DFT results

[PBEsol (partly with r2SCAN force constants) + T-matrix and Boltzmann transport] zinc blende gallium antimonide, H-for-Sb substitution (H_Sb), neutral, off-site H, vacancy–interstitial-like, defect concentration 1×10²⁰ cm⁻³ (remark: the same calculation in r2SCAN missed its lab check; from a small supercell, whose images affect the defect strongly; the host's gap nearly or wholly closes in this functional; rough, as an atom is too loosely held to be harmonic): mean defect-induced phonon scattering rate at 0.5 THz = 2.7 ns⁻¹, mean defect-induced phonon scattering rate at 1 THz = 110 ns⁻¹, mean defect-induced phonon scattering rate at 1.5 THz = 89 ns⁻¹, mean defect-induced phonon scattering rate at 2 THz = 110 ns⁻¹, mean defect-induced phonon scattering rate at 3 THz = 160 ns⁻¹